{"formula": "WSi₃O₈", "sg": "Immm, #71", "xc": "HSE06", "remark": "doubtful", "reciprocal of the direction-averaged inverse hole effective mass [m_0]": 2.026}
{"formula": "AgZn2AlSe4", "sg": "I-42m", "xc": "r2SCAN", "reciprocal of the direction-averaged inverse hole effective mass [m_0]": 0.400}
{"formula": "B4AsP3", "sg": "P-43m", "xc": "AM05", "reciprocal of the direction-averaged inverse hole effective mass [m_0]": 0.272, "G_Hill [GPa]": 153.7, "Young's modulus (Voigt–Reuss–Hill average) [GPa]": 349.9, "highest Gamma-point phonon wavenumber of the calculated cell [cm-1]": 785.9, "energy of mixing ΔE_mix (reference states: BP and BAs, both in space group F4̄3m) [meV per atom]": 11.69, "Poisson's ratio (Voigt–Reuss–Hill average)": 0.138}
{"formula": "CdBa₂O₃", "sg": "Immm, #71", "xc": "r2SCAN", "remark": "doubtful", "reciprocal of the direction-averaged inverse hole effective mass [m_0]": 1.017}
{"formula": "GaAlMg₂As₂O₂", "sg": "Pc, #7", "xc": "r2SCAN", "reciprocal of the direction-averaged inverse hole effective mass [m_0]": 1.344, "highest Gamma-point phonon wavenumber of the calculated cell [cm-1]": 606.1, "energy of mixing ΔE_mix (reference states: MgGaAsO and MgAlAsO, both in space group Pca21) [meV per atom]": 0.575}
{"formula": "Pb₂SrTe₃", "sg": "P3̄m1, #164", "xc": "SCAN+rVV10", "reciprocal of the direction-averaged inverse hole effective mass [m_0]": 0.239}
{"formula": "Y₂O₂ClI", "sg": "P4mm, #99", "xc": "PBEsol", "remark": "doubtful", "reciprocal of the direction-averaged inverse hole effective mass [m_0]": 0.682}
{"formula": "Cd3GeI8", "sg": "R-3m", "xc": "r2SCAN+rVV10", "reciprocal of the direction-averaged inverse hole effective mass [m_0]": 1.070, "highest Gamma-point phonon wavenumber of the calculated cell [cm-1]": 152.7, "energy of mixing ΔE_mix (reference states: GeI₂ and CdI₂, both in space group R3̄m) [meV per atom]": 3.558}
{"formula": "In₃Sc₂GaN₆", "sg": "P3m1, #156", "xc": "PBEsol", "remark": "doubtful", "reciprocal of the direction-averaged inverse hole effective mass [m_0]": 0.471}
{"formula": "MgSbTe₂Br", "sg": "C2/m, #12", "xc": "TASK", "reciprocal of the direction-averaged inverse hole effective mass [m_0]": 0.598}
{"formula": "Zn₂CdMgTe₄", "sg": "Amm2, #38", "xc": "PBEsol", "reciprocal of the direction-averaged inverse hole effective mass [m_0]": 0.276}
{"formula": "Ti2CN4", "sg": "P-3m1", "xc": "PBEsol", "reciprocal of the direction-averaged inverse hole effective mass [m_0]": 0.989, "G_Hill [GPa]": 27.73, "Young's modulus (Voigt–Reuss–Hill average) [GPa]": 79.23, "C11 [GPa]": 218.8, "C12 [GPa]": 165.4}
{"formula": "BiSr₂Cs₂As", "sg": "P4mm, #99", "xc": "r2SCAN", "remark": "doubtful", "reciprocal of the direction-averaged inverse hole effective mass [m_0]": 0.967}
{"formula": "CaIn₂O₄ (calcium indium oxide)", "sg": "P2₁/m, #11", "xc": "rMS-RPBEl", "reciprocal of the direction-averaged inverse hole effective mass [m_0]": 1.845}
{"formula": "In2C3N6", "sg": "R32", "xc": "r2SCAN", "reciprocal of the direction-averaged inverse hole effective mass [m_0]": 1.460, "highest Gamma-point phonon wavenumber of the calculated cell [cm-1]": 2108}
{"formula": "BaSe₂Te", "sg": "Cc, #9", "xc": "PBEsol", "remark": "doubtful", "reciprocal of the direction-averaged inverse hole effective mass [m_0]": 0.538}